Computed values

Task: estimate the DLPNO-CCSD(T)/CBS//B3LYP-D4 plus ωB97M-V/SMD solvation result for the aqueous reaction of HF with Si(NH₂)₃–NHSiH₃ (a molecular model of silicon nitride) to cleave the Si–N linkage (extra explicit waters: 3, etchant: 1 M, mechanism: associative) (remark: this method missed its lab check; the change with temperature is unreliable; probably overstates the barrier, as another protonated group would leave first; ωB97M-V's Si-N barriers are far below those from measured etch rates).
Answer: log10 k (Eyring, per bond, k in s⁻¹, 80 °C, 1 M etchant) 3.0

Task: estimate the r2SCAN with HSE06 band edges result for interstitial Ru in ferroelectric LiTaO3 (R3c) (remark: a lower state may be missing; less sure for a partly filled d or f shell; the host's gap is unsure).
Answer: triple donor level (+2/+3) above E_v 2.74 eV and triple donor level (+2/+3) below E_c 2.70 eV

Task: estimate the ωB97M-V/C-PCM//B3LYP-D4 result for the aqueous cleavage of the Si-N bond of Si(NH2)2F-NHSiH3 (a cluster model of silicon nitride) by acid hydrolysis with H3O⁺ (no further explicit waters, etchant at 1 mol/L, associative path) (remark: this method missed its lab check; with so few waters the separated reactants lie too high, so the etchant seems too reactive).
Answer: product-complex free energy at 25 °C, referenced to the free reactants -105.5 kJ mol⁻¹

Q: What does HSE06 ΔSCF on r2SCAN+rVV10 geometries give for a surface O atom (bonded to Si, and to Hf of the adsorbate; 0.3 Å below the adsorbate-free surface's top heavy atom) beside the adsorbed product of the step O-HfCl3* + H2Se → O-HfCl2(SeH)* + HCl (earlier: HfCl4 binds at O-H and loses Cl as HCl) on hydroxylated α-cristobalite SiO₂(101) (single silanols, 4.9 OH/nm²) (θ = 0.61 nm⁻²) (remark: its lab check passed, but had no case like this; the product may have lower forms)?
A: The O 1s BE (vs. E_vac of the adsorbate-free surface, one-point calibration to experiment) is 537.14 eV and the binding energy offset of the oxygen 1s photoemission peak from the substrate's own peak is -0.81 eV.

Task: estimate the PW6B95-D3(BJ)//ωB97X-D3(BJ) result for an intermediate in the gas-phase ligand-exchange reaction Ni(CH₂CHCH₂)₂ + AlCl₃ → Ni(CH₂CHCH₂)Cl + Al(CH₂CHCH₂)Cl₂ (singlet, with both the reactant and the product bonds) (remark: not checked against measurements).
Answer: 298 K enthalpy referenced to the isolated reactants -111.3 kJ mol⁻¹

Q: What does rev-vdW-DF2//r2SCAN+rVV10 give for the reaction Si-H* + SiH3Cl → Si-Cl* + SiH4 on Si(100)-(2×1), with one H on each dimer atom (1.18 nm² cell) (remark: not checked against measurements)?
A: The E(adsorbed products) − E(separated reactants) is -0.24 eV, the reaction energy including product desorption, relative to the separated reactants is -0.10 eV and the byproduct desorption energy, E_des is 0.14 eV.

Task: estimate the r2SCAN+rVV10 result for a C atom (bonded to H and 2 C, and to N of the surface) of intact adsorbed pyridine on clean (0001) surface of β-Si₃N₄ (θ = 0.67 nm⁻²) (remark: the surface is metastable, as it has a lower form).
Answer: length of the C–H bond 1.09 Å, smallest bonded C–C distance 1.56 Å, length of the longest carbon–carbon bond 1.57 Å, adsorbate–surface C–N bond length 1.53 Å and Δz above the uppermost heavy atom of the adsorbate-free surface 1.0 Å

Task: estimate the r2SCAN+rVV10 result for single Pd adatom on a free-standing h-BN monolayer containing a divacancy (remark: not checked against measurements; leaving the opening costs more).
Answer: penetration barrier through the sheet from the landing site 0.77 eV

Q: What does PBEsol give for cubic rocksalt (B1) GaN with 16.7% scandium substitution on the cation sublattice (stress-free, Ga₄₀Sc₈N₄₈ SQS supercell, one configuration) (remark: the same calculation in r2SCAN+rVV10 missed its lab check)?
A: The energy referenced to the wurtzite polymorph is 559.5 meV per formula unit.

Task: estimate the LDA on r2SCAN+rVV10 geometries result for a vacancy of Ba paired with a vacancy of O at the 180° domain wall on (100) in tetragonal BaTiO3 (lattice parameters a and b constrained to those of SrTiO₃, defect pair with q = 0 at (0, 0, 0) and (-0.5, -0.5, 0) in nonpolar parent coordinates, areal pair density 1/(65 Å²), migrating wall held planar) (remark: not checked against measurements; may not be converged with the cell's length).
Answer: pristine-wall migration barrier for the same area of wall 0.350 eV

Task: estimate the r2SCAN + T-matrix and Boltzmann transport result for a substitutional arsenic impurity at the nitrogen site (As_N) in wurtzite gallium mononitride (neutral, defect concentration 1 × 10²⁰ cm⁻³) (remark: this method missed its lab check).
Answer: mean inverse phonon lifetime at 1 THz from the defect mass difference alone 0.035 ns⁻¹, mean inverse phonon lifetime at 1.5 THz from the defect mass difference alone 0.19 ns⁻¹, mean inverse phonon lifetime at 2 THz from the defect mass difference alone 0.66 ns⁻¹, mean inverse phonon lifetime at 3 THz from the defect mass difference alone 4.7 ns⁻¹, mean inverse phonon lifetime at 4 THz from the defect mass difference alone 25 ns⁻¹ and mean inverse phonon lifetime at 6 THz from the defect mass difference alone 12 ns⁻¹

Q: What does HSE06 on r2SCAN geometries give for an O atom (bonded to 2 In and 1 Ga; 2.72 Å from the defect) at an O vacancy holding two H (charge +2; as one H on metal and a hydroxyl; the missing O was bonded to 4 In; nearest metals In at 2.3 Å, In at 2.3 Å, In at 2.3 Å, In at 2.6 Å and Ga at 3.6 Å) in a-InGaZnO₄ at a low density of 5.53 g/cm³ (remark: such values missed their lab check; a learned potential made the glass)?
A: The C_Q(¹⁷O) is 5.30 MHz.

Q: What does r2SCAN ΔSCF on HSE06 geometries give for an O atom (bonded to 4 Zr at 2.16 to 2.34 Å; 2.4 Å into the monoclinic ZrO2 from the interface) in a stack of amorphous SiO₂ with a monoclinic ZrO₂(001) overlayer (remark: atoms' shifts narrowly missed their lab check; one small model of the interface)?
A: The O 1s binding energy shift with respect to the average peak position within the monoclinic ZrO₂ is 0.21 eV.

Q: What does LAK on r2SCAN geometries give for an In atom (bonded to 5 O; 3.71 Å from the defect) at an O vacancy holding two H (charge 0; as two H on metals; the missing O was bonded to 3 In; nearest metals In at 2.0 Å, In at 2.3 Å, In at 2.8 Å, Zn at 3.5 Å and Zn at 3.6 Å) in amorphous In-Zn mixed oxide with a molar In-to-Zn ratio of 1:5 (remark: such values missed their lab check, which had only other elements; a learned potential made the glass)?
A: The ¹¹⁵In quadrupole coupling C_Q (eQV_zz/h) is -196 MHz.

Task: estimate the LDA result for polar orthorhombic (Pca21) HfO2 with La on 6.25% of the cation sites, Sc on 6.25% of the cation sites and compensating vacancies on 3.12% of the O sites (stress-free, one quasi-random Hf28La2Sc2O62 cell, single domain, axis 1 the long one and 3 along the polarization as counted from fluorite) (remark: not checked against measurements).
Answer: e33 -1.55 C m⁻², e31 -0.93 C m⁻², e32 -1.54 C m⁻², e15 -0.09 C m⁻² and e24 0.58 C m⁻²

Task: estimate the PBEsol + Boltzmann transport with a constant mean free path result for cubic Os₃Sn₇ (Im3̄m) (r2SCAN-relaxed structure) (remark: the same calculation in r2SCAN missed its lab check).
Answer: 295 K Hall concentration (unsigned, from the mean Hall coefficient) 0.561 ×10²² cm⁻³ and Hall mobility per nm of mean free path at 295 K 4.68 cm2/V·s

Task: estimate the ωB97M-V//ωB97X-D3(BJ) result for the gas-phase dissociation Ta(NtBu)(OH)3⁻ → Ta(NtBu)(OH)2⁻ + OH (remark: not checked against measurements; the ion is at best metastable).
Answer: dissociation energy at 0 K 4.20 eV

Task: estimate the r2SCAN with HSE06 band edges result for interstitial H in ZrO2 (P42/nmc) (remark: the host's gap may be too narrow).
Answer: transition level (-1/+1) above E_v 4.00 eV and transition level (-1/+1) below E_c 1.71 eV

Q: What does r2SCAN-D4/SMD//B3LYP-D4 give for the NH₂O⁻-induced splitting of the Si–N bond of the water-solvated silicon nitride cluster Si(OH)₃-NHSiH₃ (extra explicit waters: 3, etchant: 1 M, mechanism: associative) (remark: this method missed its lab check; ωB97M-V's Si-N barriers are far below those from measured etch rates)?
A: The maximum Gibbs energy rise from the reactants or any minimum to a later transition state at 25 °C is 50.2 kJ mol⁻¹ and the log10 k (Eyring, per bond, k in s⁻¹, 25 °C, 1 M etchant) is 4.0.

Task: estimate the optB88-vdW//rev-vdW-DF2 result for Al(CH₃)₂(a) → Al(CH₃)(a) + CH₃(a) on the molybdenum (110) surface (remark: the same calculation in rev-vdW-DF2 missed its lab check; no saddle, as the path falls straight to the products).
Answer: barrier along the proposed path, relative to the adsorbed reactant 0.05 eV

Q: What does optB88-vdW//rev-vdW-DF2 give for the reaction CHNH2* → CNH2* + H* on Si-terminated TiSi(210) (axes b < c < a) (remark: the same calculation in rev-vdW-DF2 missed its lab check)?
A: The reaction barrier measured from the adsorbed reactant is 0.99 eV.

Task: estimate the RPBE//rev-vdW-DF2 result for the reaction CH3NCH* → CH3N* + CH* on Si/Ti-terminated C54-TiSi2(131) (axes a < b < c) (remark: not checked against measurements).
Answer: reaction energy with each species adsorbed separately -0.83 eV

Task: estimate the r2SCAN result for an O atom (bonded to 3 In; 3.66 Å from the defect) at interstitial H (charge -1; as a hydroxyl; nearest metals In at 2.5 Å, In at 2.6 Å, In at 2.8 Å, In at 2.8 Å and Zn at 3.4 Å) in amorphous In-Ga-Zn oxide (In:Ga:Zn = 10:1:1) (remark: not checked against measurements; a learned potential made the glass; it may ionize in a larger cell; metals trap two of the electrons, and in HSE06 such forms are almost never as stable as charge +1; without the cell's charged background, about 0.2 eV higher per unit of positive charge; with the core hole its sign may differ).
Answer: initial-state O 1s binding energy relative to the average for oxygen in the defect-free film -0.68 eV and O 1s BE shift (initial state only, same atom, defective minus pristine) -0.06 eV

Task: estimate the B2GP-PLYP-D3(BJ)//ωB97X-D3(BJ) result for Ni⁺ production in the gas phase through e⁻ + NiBr → Ni⁺ + Br + 2e⁻ (remark: not checked against measurements; includes a large, rough spin-orbit shift).
Answer: thermochemical onset at 0 K 11.03 eV

Q: What does r2SCAN+rVV10 give for a freestanding (100)-oriented monoclinic HfO₂ (P21/c) thin film with a thickness of 7 cation layers (uncovered surfaces) (remark: not checked against measurements)?
A: The effective coordination number (ECN) in cation layer 7, counting from the face with higher E_vac is 4.8.

Q: What does rev-vdW-DF2 give for the reaction SiOH* → OH* + Si* on Mo/Si-terminated tetragonal MoSi2(110) (remark: not checked against measurements)?
A: The reaction energy with each species adsorbed separately is -0.03 eV.

Q: What does r2SCAN with HSE06 band edges give for Fe on Al's site in InAl7N8 (Cm) (an ordered alloy, on the 2a site with 4 N neighbours at a mean 1.91 Å, with chemical potentials relative to the elements of -0.05 eV for Fe and -3.06 eV for Al) (remark: the defect may not keep this charge in a larger cell; an unsure finite-size correction; not checked against measurements)?
A: The formation energy (charge +3, Fermi level at VBM) is -0.32 eV.

Task: estimate the ωB97M-V//ωB97X-D3(BJ) result for the gas-phase reaction HCl + cyclo[OSiH2OSiH2] → HOSiH2OSiH2Cl (second reactant: a molecular model of a siloxane ring of two Si; surface modeled: silica) (remark: not checked against measurements; part of the path wasn't followed, so the barrier may be higher).
Answer: activation enthalpy ΔH‡ at 298 K for the singlet pathway from isolated reactants 36.1 kJ mol⁻¹

Task: estimate the RPBE//rev-vdW-DF2 result for the reaction NH3* + O* → NH2* + OH* on Si-terminated TaSi2(10-12) (remark: not checked against measurements; the surface itself rearranges).
Answer: reaction energy with each species adsorbed separately 0.05 eV

Q: What does CCSD(T)//ωB97X-D3(BJ) give for the gas-phase dissociative ionization e⁻ + 4-MeC6H4NH2 → C7H8N⁺ (SMILES Cc1ccc([NH])cc1) + H + 2 e⁻ (parent molecule: 4-methylaniline)?
A: The thermochemical onset at 0 K is 11.40 eV.

Q: What does r2SCAN+rVV10 give for a surface Y atom (bonded to 3 O and 4 F; 1.2 Å below the surface's top heavy atom; one of 5 alike) of fluorinated bixbyite Y2O3(111), with 9.3 F per nm² (remark: one of several forms of this termination)?
A: The Y-O bond length (min) is 2.16 Å, the d_max(Y–O) is 2.27 Å, the Y-F bond length (min) is 2.32 Å and the d_max(Y–F) is 2.45 Å.

Q: What does PBEsol give for cubic iridium (Fm3̄m) (under uniaxial strain perpendicular to (111), in-plane lattice parameters fixed) (remark: not checked against measurements; in r2SCAN an instability sets in before the peak)?
A: The theoretical strength in uniaxial strain, taken at the first true-stress peak is 55.6 GPa and the engineering tensile strain at peak stress is 18 %.